DFT results

formula, space group, system, method, remark, result
HLuO2, Pnma, -, r²SCANh, -, theoretical band gap 5.33 eV
H4Ni3Zr, P63mc, -, r²SCAN, -, net magnetic moment μ 0.00 μB/atom
Rb2NaBF6, Fm-3m, -, r²SCAN0, -, theoretical band gap 10.49 eV
ordered Cs1.5Li1.5As, R-3m, -, HSE06, -, theoretical band gap 1.66 eV
layered Li2MnO3, -, -, r²SCAN+U, the magnetic order is undecided, net magnetic moment μ 0.00 μB/atom
monazite CrLaO4, -, -, r²SCAN+U, the magnetic order is undecided, net magnetic moment μ 0.17 μB/atom
CaN4P2, I-4, -, HSE06, -, theoretical Eg^dir 6.17 eV
AgGaGeSe4, I-4, -, r²SCAN+rVV10, -, cell volume per atom 24.8 Å³ per atom
KLaO6Tc2, Pmma, transition: Néel, "PBE force theorem, Monte Carlo", -, antiferromagnetic ordering temperature T_N (force theorem) 586 K
Li10Be2O7, P1, -, PBE, -, net magnetic moment μ 0.00 μB/atom
Pd3Sb4Th3, I-43d, -, HSE06, -, theoretical Eg^dir 1.39 eV
Os4ReTa5, R-3m, NSP calculation, PBE, -, bulk elastic modulus 276 GPa
Cd2Fe2Mn5S10, C2, -, r²SCAN+rVV10, -, maximum magnetic moment on an individual atom 4.14 μB; μ_0M_s 0.00 T; magnetic energy difference ΔE = E_other − EFM (lowest-energy other order) -267 meV per magnetic atom
Ga2Mn4SnZr, I4/mmm, -, r²SCAN+rVV10, -, enthalpy of formation -0.14 eV per atom
LaPtO3, P21/c, -, r²SCAN, -, net magnetic moment μ 0.00 μB/atom
beta-O3PbTe, -, -, r²SCAN, -, theoretical band gap 3.19 eV